First-principles data

Ba2BiSbO6 [R-3], O vacancy by r²SCAN with HSE06 band edges => PL band width W(300 K) for electron capture by the +1 state 0.57 eV